Simulation summary

LAK on r²SCAN geometries gives an O atom (bonded to 1 In, 1 Ga and 1 Zn; to 1 In and 3 Zn without the defect; 1.64 Å from the defect) at an O vacancy holding one H (charge +1; as H on metal; the missing O was bonded to 1 In, 1 Ga and 1 Zn; nearest metals In at 1.7 Å, Ga at 2.1 Å, Zn at 2.2 Å, Zn at 2.8 Å and Ga at 3.0 Å) in a-InGaZnO4 (cooling rate 3 K/ps) (remark: such values missed their lab check; a learned potential made the glass) a ¹⁷O C_Q of 4.85 MHz.

r²SCAN+rVV10 predicts that the band of the antisymmetric Si-O stretch of O bonded to Hf and two Si (the lower in wavenumber of 2 such; one mode per cell) at the reacting site after the step HfCl4 → HfCl3* + Cl* on bare α-quartz SiO2(0001), closed by siloxane bridges (in-plane cell area of 1.4 nm²) (remark: the product may have lower forms) has a mean bond distance of the stretching bonds of 1.632 Å, an axial component of the bond's Cartesian interatomic force constant of 24.1 eV/Å² and a contrib. of named motion to band of 80 %.